DFT results

Compound  Space group  System  Method  Remark  Result
Sc2GaAlN4  I-4  -  GGA-PBEsol  -  volume 12.5 Å3/atom
B₃P₂Sb  P3m1, #156  under biaxial strain of -0.5% in the (0001) plane  HSE  -  volume 13.5 Å3/atom
RbAuSeS₂  C2/c, #15  -  MACE-MPA-0 (machine-learned potential)  doubtful: it relaxed to a cell whose proportions differ from the given one's by over 8%  volume 31.1 Å3/atom
V₂Al  I4/mmm, #139  -  PBEsol+DMFT  -  maximum long-time d-shell magnetic moment in the paramagnetic phase 0.279 μ_B; max. instantaneous d moment 1.912 μ_B; quasiparticle mass renormalisation 1.354
NaDyS₂  R3̄m, #166  -  PBEsol+SOC  -  total magnetic moment per atom 1.23 μ_B/atom
InGaSSe₂  Cc, #9  under biaxial strain of -0.5% in the (010) plane  GGA-PBEsol  -  volume 25.3 Å3/atom
CaTiPt2Sn  I-4m2  on the lattice of CaTiPt2Al  r²SCAN  -  softest optical mode frequency at q = 0 (negative if unstable) 83.94 cm-1
Hf₃Te₂  I4/mmm, #139  -  HSE06+D3(BJ)  -  theoretical band-gap energy 0.00 eV
Hf₂Pt₂ZnHg  C2/m, #12  -  r²SCAN  -  volume 17.9 Å3/atom
Ta₂CrIr  P4/mmm, #123  -  TPSS  -  mean density of states in a window of roughly ±0.2 eV centred on E_F 0.690 states/eV per atom; mean carrier speed at the Fermi energy 3.824 10⁵ m/s
Cu₂GaBS₄  I4̄, #82  +1.5% [100] uniaxial strain  r2SCAN+SOC  -  E_strain 1.029 meV/atom; uniaxial stress σ (positive in tension) 1.367 GPa
ReRhCoSi  F4̄3m, #216  -  HSE  -  total magnetic moment per atom 1.25 μ_B/atom